Computed values

ordered K0.5Rb0.5UO3 (space group Fm-3m), uniaxial strain ∥ [111]: +1% | HSE06 (remark: doubtful: the result may have an error that comes from the set-up or the analysis) | onset of strong absorption (10 per μm) 6.113 eV | reflectance at 589 nm 11.22 % | refractive index at 589 nm 2.008 | extinction coefficient at 589 nm 0.000 | refractive index at 193 nm 2.777 | extinction coefficient at 193 nm 0.449
Sc3AsS3 (space group Cm) | HSE06 | onset of strong absorption (10 per μm) 3.080 eV | reflectance at 589 nm 17.11 % | refractive index at 589 nm 2.411 | extinction coefficient at 589 nm 0.000 | refractive index at 193 nm 1.576 | extinction coefficient at 193 nm 1.545
chalcopyrite CuBSe2, biaxially strained by -3% in the (001) plane | r²SCAN | onset of strong absorption (10 per μm) 2.700 eV | reflectance at 589 nm 30.35 % | refractive index at 589 nm 3.454 | extinction coefficient at 589 nm 0.001 | refractive index at 193 nm 2.696 | extinction coefficient at 193 nm 1.690
FrK2AgAu2As2 (space group C2/m) | r²SCAN | onset of strong absorption (10 per μm) 1.896 eV | reflectance at 589 nm 35.27 % | refractive index at 589 nm 3.728 | extinction coefficient at 589 nm 0.825 | refractive index at 193 nm 1.298 | extinction coefficient at 193 nm 1.104
NaYbF3 (sodium ytterbium fluoride) (space group Pm-3m) | HLE17 | onset of strong absorption (10 per μm) 8.324 eV | reflectance at 589 nm 1.893 % | refractive index at 589 nm 1.319 | extinction coefficient at 589 nm 0.000 | refractive index at 193 nm 1.391 | extinction coefficient at 193 nm 0.000
Mg2BiSbO6 (space group R-3) | B3PW91 | onset of strong absorption (10 per μm) 4.725 eV | reflectance at 589 nm 11.46 % | refractive index at 589 nm 2.024 | extinction coefficient at 589 nm 0.000 | refractive index at 193 nm 2.759 | extinction coefficient at 193 nm 0.844
Mg2PN3 (space group Cmc21), uniaxial strain ∥ [001]: +0.75% | PBEsol | onset of strong absorption (10 per μm) 4.928 eV | reflectance at 589 nm 13.63 % | refractive index at 589 nm 2.171 | extinction coefficient at 589 nm 0.000 | refractive index at 193 nm 2.569 | extinction coefficient at 193 nm 0.943
ordered Mg0.4Cd0.4Zn0.2S (space group Imm2) | r²SCAN | onset of strong absorption (10 per μm) 3.847 eV | reflectance at 589 nm 16.12 % | refractive index at 589 nm 2.341 | extinction coefficient at 589 nm 0.000 | refractive index at 193 nm 2.444 | extinction coefficient at 193 nm 1.539
RbScGaF7 (rubidium scandium gallium fluoride) (space group Amm2) | PBEsol | onset of strong absorption (10 per μm) 6.347 eV | reflectance at 589 nm 5.407 % | refractive index at 589 nm 1.606 | extinction coefficient at 589 nm 0.000 | refractive index at 193 nm 1.938 | extinction coefficient at 193 nm 0.168
Sr2Ca2AsBiO (space group I4mm), biaxially strained by -1.5% in the (110) plane | HSE06 | onset of strong absorption (10 per μm) 2.654 eV | reflectance at 589 nm 26.60 % | refractive index at 589 nm 3.110 | refractive index at 193 nm 1.581 | extinction coefficient at 193 nm 1.936
CuSiSbS (space group R3m) | r²SCAN | onset of strong absorption (10 per μm) 1.805 eV | reflectance at 589 nm 36.14 % | refractive index at 589 nm 3.845 | extinction coefficient at 589 nm 0.782 | refractive index at 193 nm 1.774 | extinction coefficient at 193 nm 2.234
4H-ZnS (space group P63mc), +0.5% biaxial strain in the (11-20) plane | GW (G0W0@r²SCAN) | onset of strong absorption (10 per μm) 4.758 eV | reflectance at 589 nm 16.09 % | refractive index at 589 nm 2.340 | extinction coefficient at 589 nm 0.000 | refractive index at 193 nm 3.094 | extinction coefficient at 193 nm 1.236 [lab value: unstrained ZnS (phase not stated): refractive index = 2.37 (mean index)]